First-principles data

Calculations on the (11-20) surface of Ti6Ta2Mo (space group P-3) (11.8 Å film) with DFT (r2SCAN) yield an E_surf of 2.3 J m⁻².
Calculations on the (010) surface of Ti6CoCu5 (space group Cmm2) (19.4 Å film) with EAM (force field) yield an E_surf of 1.5 J m⁻².
Calculations on a monoclinic BiSO₃F(0 1 0) slab (space group No. 11) (film 7.1 angstroms in thickness) with SevenNet-l3i5 (machine-learned potential) yield an E_surf of 0.2 J m⁻².
With PET-OMAD-S (machine-learned potential), we obtain for a tetragonal Mg₅AgSn₄(1 1 0) slab (space group No. 123) (film 9.4 angstroms in thickness) an E_surf of 0.6 J m⁻².
With HISS, we obtain for an orthorhombic GdRhSi(1 1 0) slab (space group No. 62) (film 3.7 angstroms in thickness) (remark: doubtful: it includes the strain energy of another functional's geometry) an E_surf of 1.7 J m⁻².
With hybrid DFT (HSE06), we obtain for the (100) surface of WTi3Mo2C6 (space group C2/m) (9.2 Å film) (remark: doubtful: it includes the strain energy of another functional's geometry) an E_surf of 3.2 J m⁻².
Calculations on a tetragonal Tl₂SeI₄(1 0 1) slab (space group No. 139) (film 11.7 angstroms in thickness) with hybrid DFT (HSE06) yield an E_surf of 0.0 J m⁻².
Calculations on a monoclinic RhAu₃Cu₄(1 0 0) slab (space group No. 12) (film 8.0 angstroms in thickness) with PET-MAD-S 1.6 (machine-learned potential) yield an E_surf of 1.6 J m⁻².